DFT results

| Compound | Space group | observed | Functional | Remark | ΔHf [eV/atom] |
|---|---|---|---|---|---|
| Al3B2As4Sb | R3m | - | N12 | - | 0.10 |
| SrSn2Te3 | P-3m1 | - | hybrid DFT (HSE06) | doubtful: it includes the strain energy of another functional's geometry | -0.79 |
| ScZnGaGe | Pmmm | - | MACE-MPA-0 (machine-learned potential) | - | -0.45 |
| Na2PbBr4 | Cmmm | - | MACE-MPA-0 (machine-learned potential) | - | -1.45 |
| Mg2Pb2SeTe3 | P-4m2 | - | PET-OMat-S (machine-learned potential) | - | -0.59 |
| CaAg2SiSTe3 | Cm | - | r²SCAN+rVV10 | - | -0.60 |
| Sc8Zr2LiZn | I4/mmm | - | MS-PBEl | doubtful: it includes the strain energy of another functional's geometry | -0.02 |
| Ag2GeS2Se | Cmc2_1 | - | optB86b-vdW | doubtful: it includes the strain energy of another functional's geometry | -0.23 |
| PbCdSn2Te4 | C2/m | - | DFT (PBEsol) | - | -0.29 |
| Hg3Al3S3IBr2 | P31m | - | DFT (r2SCAN) | - | -0.88 |
| Sr4SeSBr4 | C2/m | - | DFT-LDA | - | -2.31 |
| TlNaAg2Se2 | P-3m1 | - | DFT (r2SCAN) | - | -0.51 |
| Ga3AlAs2Sb2 | P3m1 | - | hybrid DFT (HSE06) | - | -0.35 |
| CaGa2S3Se | P1 | - | r²SCAN+rVV10 | - | -1.28 |
| Sr3SeTe2 | P-3m1 | - | WC | - | -1.99 |
| V4Si3GeS4 | I-42m | - | TM | doubtful: it includes the strain energy of another functional's geometry | -0.63 |
| Pd7Ga | Fm-3m | - | MACE-MPA-0 (machine-learned potential) | - | -0.23 |
| spinel CdGa2O4 | Fd-3m | formation enthalpy -324.1 kcal/mol (298 K) | DFT (r2SCAN) | - | -1.86 |
| Ca4Pd4ZnAg | C2/m | - | r²SCAN+SOC | doubtful: it includes the strain energy of another functional's geometry | -0.66 |
| LaScSe2 | R3m | - | optB86b-vdW | - | -1.82 |
| HfRu2Si2 | I4/mmm | - | DFT (PBEsol) | - | -0.76 |
| Cd3Mg2SeTe4 | I-4m2 | - | DFT (r2SCAN) | - | -0.83 |
| Ba2SrLaO4 | C2/m | - | hybrid DFT (HSE06) | - | -2.69 |
| Al3PSb2 | Pmm2 | - | DFT-LDA | doubtful: it includes the strain energy of another functional's geometry | -0.29 |